{"compound": "the gas-phase dissociative electron attachment e⁻ + GeCl3(NHMe) → GeCl3⁻ + NHMe", "method": "B2GP-PLYP-D3(BJ)//ωB97X-D3(BJ)", "remark": "not checked against measurements", "thermodynamic energy threshold E_thr at 0 K [eV]": -0.45}
{"compound": "gas-phase dissociative ionization e⁻ + Zn(OH)(dmap) → Zn(OH) + dmap⁺ (rearranged) + 2 e⁻", "system": "dmap: 1-dimethylamino-2-propoxo", "method": "B2GP-PLYP-D3(BJ)//ωB97X-D3(BJ)", "remark": "not checked against measurements", "thermodynamic energy threshold E_thr at 0 K [eV]": 9.03}
{"compound": "EI fragmentation W(C6H6)2 + e⁻ → [C6H6]⁺ + W(C6H6) + 2e⁻ (gas phase)", "method": "B2GP-PLYP-D3(BJ)//ωB97X-D3(BJ)", "remark": "not checked against measurements; a ground state's spin is unsure", "thermodynamic energy threshold E_thr at 0 K [eV]": 13.63}
{"compound": "ion-pair production in the gas phase (e + SO2Br → SO2⁺ + Br⁻ + e)", "method": "ωB97M-V//ωB97X-D3(BJ)", "remark": "not checked against measurements", "thermodynamic energy threshold E_thr at 0 K [eV]": 9.04}
{"compound": "gas-phase electron-impact dissociative ionization e + AlCl(AsH3) → Al(AsH3)⁺ + Cl + 2e", "method": "PBE0-D3(BJ)//ωB97X-D3(BJ)", "remark": "not checked against measurements", "thermodynamic energy threshold E_thr at 0 K [eV]": 10.45}
{"compound": "the gas-phase ion-pair formation e⁻ + pyrrolidine → C4H8N⁺ (SMILES [CH]1CCCN1) + H⁻ + e⁻", "method": "PBE0-D3(BJ)//ωB97X-D3(BJ)", "remark": "not checked against measurements", "thermodynamic energy threshold E_thr at 0 K [eV]": 8.38}
{"compound": "gas-phase negative ion formation via e⁻ + CuCl(NH2) → Cu(NH2) + Cl⁻", "method": "ωB97M-V//ωB97X-D3(BJ)", "remark": "not checked against measurements; the double hybrid and the other functionals disagree", "thermodynamic energy threshold E_thr at 0 K [eV]": -0.09}
{"compound": "ion-pair production in the gas phase (e + SeO2Br → SeOBr⁺ + O⁻ + e)", "method": "CCSD(T)//ωB97X-D3(BJ)", "remark": "not checked against measurements", "thermodynamic energy threshold E_thr at 0 K [eV]": 10.35}
{"compound": "gas-phase dissociative ionization e⁻ + Ru(acac)2 → Ru(acac)⁺ + acac + 2 e⁻", "system": "acac: acetylacetonato", "method": "r2SCAN-D4//ωB97X-D3(BJ)", "remark": "not checked against measurements", "thermodynamic energy threshold E_thr at 0 K [eV]": 11.12}
{"compound": "gas-phase ion-pair formation e⁻ + InH(NEtMe) → In(NEtMe)⁺ + H⁻ + e⁻", "method": "ωB97M-V//ωB97X-D3(BJ)", "remark": "not checked against measurements", "thermodynamic energy threshold E_thr at 0 K [eV]": 7.14}
{"compound": "gas-phase dissociative electron attachment e⁻ + HfMeCl3 → HfMeCl2 + Cl⁻", "method": "r2SCAN-D4//ωB97X-D3(BJ)", "remark": "not checked against measurements", "thermodynamic energy threshold E_thr at 0 K [eV]": 1.86}
{"compound": "gas-phase dissociative electron attachment e⁻ + GeMe3(OH) → GeMe3⁻ + OH", "method": "CCSD(T)//ωB97X-D3(BJ)", "remark": "not checked against measurements", "thermodynamic energy threshold E_thr at 0 K [eV]": 3.38}
{"compound": "the gas-phase dissociative ionization e⁻ + SiH3(OCH2CF3) → SiH2(OCH2CF3)⁺ (rearranged) + H + 2 e⁻", "method": "B2GP-PLYP-D3(BJ)//ωB97X-D3(BJ)", "remark": "not checked against measurements", "thermodynamic energy threshold E_thr at 0 K [eV]": 10.28}
{"compound": "gas-phase electron-impact dissociative ionization e + SnFCl2 → SnFCl⁺ + Cl + 2e", "method": "ωB97M-V//ωB97X-D3(BJ)", "remark": "not checked against measurements", "thermodynamic energy threshold E_thr at 0 K [eV]": 12.14}
{"compound": "ion-pair production in the gas phase (e + CBr3 → CBr2⁺ + Br⁻ + e)", "method": "r2SCAN-D4//ωB97X-D3(BJ)", "remark": "not checked against measurements", "thermodynamic energy threshold E_thr at 0 K [eV]": 7.72}
{"compound": "gas-phase ion-pair formation e⁻ + Ir(iPr-amd)(CO) → Ir(CO)⁻ + iPr-amd⁺ (rearranged) + e⁻", "system": "iPr-amd: N,N'-diisopropylacetamidinato", "method": "PBE0-D3(BJ)//ωB97X-D3(BJ)", "remark": "not checked against measurements", "thermodynamic energy threshold E_thr at 0 K [eV]": 8.05}
{"compound": "the gas-phase dissociative electron attachment e⁻ + PMe2(SMe) → PMe(SMe) + CH3⁻", "method": "r2SCAN-D4//ωB97X-D3(BJ)", "remark": "not checked against measurements", "thermodynamic energy threshold E_thr at 0 K [eV]": 2.72}
{"compound": "ionizing electron–Ir(C2H4)(CO) collision in the gas phase that yields the Ir(CO) cation, a neutral C2H4 fragment and 2 free electrons", "method": "CCSD(T)//ωB97X-D3(BJ)", "remark": "not checked against measurements", "thermodynamic energy threshold E_thr at 0 K [eV]": 10.26}
{"compound": "the gas-phase dissociative ionization e⁻ + Ir(thd)(CO)2 → Ir(CO)2⁺ + thd + 2 e⁻", "system": "thd: 2,2,6,6-tetramethyl-3,5-heptanedionato", "method": "r2SCAN-D4//ωB97X-D3(BJ)", "remark": "not checked against measurements; a ground state's spin is unsure", "thermodynamic energy threshold E_thr at 0 K [eV]": 13.31}
{"compound": "Fe(CO)⁻ formation through loss of neutral CO in DEA to gaseous Fe(CO)2", "method": "r2SCAN-D4//ωB97X-D3(BJ)", "remark": "not checked against measurements", "thermodynamic energy threshold E_thr at 0 K [eV]": 0.64}
{"compound": "gas-phase dissociative electron attachment e⁻ + ZnEt(NEtMe) → ZnEt + NEtMe⁻", "method": "ωB97M-V//ωB97X-D3(BJ)", "remark": "not checked against measurements", "thermodynamic energy threshold E_thr at 0 K [eV]": 2.38}
{"compound": "the gas-phase dissociative ionization e⁻ + Ir(O2CH)3 → Ir(O2CH)2⁺ + O2CH + 2 e⁻", "method": "r2SCAN-D4//ωB97X-D3(BJ)", "remark": "not checked against measurements", "thermodynamic energy threshold E_thr at 0 K [eV]": 11.78}
{"compound": "EI fragmentation La(NH2)2 + e⁻ → [NH2]⁺ + La(NH2) + 2e⁻ (gas phase)", "method": "CCSD(T)//ωB97X-D3(BJ)", "remark": "not checked against measurements", "thermodynamic energy threshold E_thr at 0 K [eV]": 14.85}
{"compound": "the gas-phase dissociative electron attachment e⁻ + SFBr → SBr + F⁻", "method": "ωB97M-V//ωB97X-D3(BJ)", "remark": "not checked against measurements", "thermodynamic energy threshold E_thr at 0 K [eV]": 0.17}
{"compound": "the gas-phase dissociative ionization e⁻ + SiF3(StBu) → SiF2(StBu) + F⁺ + 2 e⁻", "method": "ωB97M-V//ωB97X-D3(BJ)", "remark": "not checked against measurements", "thermodynamic energy threshold E_thr at 0 K [eV]": 24.33}
{"compound": "gas-phase dissociative ionization e⁻ + 1,3,5-C6H3F3 → C6H2F3⁺ (SMILES Fc1[c]c(F)cc(F)c1) + H + 2 e⁻", "system": "parent molecule: 1,3,5-trifluorobenzene", "method": "r2SCAN-D4//ωB97X-D3(BJ)", "thermodynamic energy threshold E_thr at 0 K [eV]": 14.16}
{"compound": "the gas-phase dissociative ionization e⁻ + AuI2 → AuI⁺ + I + 2 e⁻", "method": "ωB97M-V//ωB97X-D3(BJ)", "remark": "not checked against measurements", "thermodynamic energy threshold E_thr at 0 K [eV]": 10.54}
{"compound": "the gas-phase dissociative ionization e⁻ + AsHMe2 → AsHMe⁺ + CH3 + 2 e⁻", "method": "r2SCAN-D4//ωB97X-D3(BJ)", "remark": "not checked against measurements", "thermodynamic energy threshold E_thr at 0 K [eV]": 11.16}
{"compound": "the gas-phase dissociative electron attachment e⁻ + CF3CH2OH → CF2CH2OH⁻ + F", "system": "parent molecule: 2,2,2-trifluoroethanol", "method": "PBE0-D3(BJ)//ωB97X-D3(BJ)", "remark": "not checked against measurements", "thermodynamic energy threshold E_thr at 0 K [eV]": 4.28}
{"compound": "the gas-phase dissociative electron attachment e⁻ + AlH2Ph → AlH2 + Ph⁻", "method": "r2SCAN-D4//ωB97X-D3(BJ)", "remark": "not checked against measurements", "thermodynamic energy threshold E_thr at 0 K [eV]": 2.81}
{"compound": "gas-phase ion-pair formation e⁻ + CoEt(CO)3 → Co(CO)3⁻ + C2H5⁺ + e⁻", "method": "ωB97M-V//ωB97X-D3(BJ)", "remark": "not checked against measurements; the double hybrid and the other functionals disagree", "thermodynamic energy threshold E_thr at 0 K [eV]": 8.40}
{"compound": "gas-phase negative ion formation via e⁻ + TiFCl2 → TiCl2 + F⁻", "method": "r2SCAN-D4//ωB97X-D3(BJ)", "remark": "not checked against measurements", "thermodynamic energy threshold E_thr at 0 K [eV]": 2.97}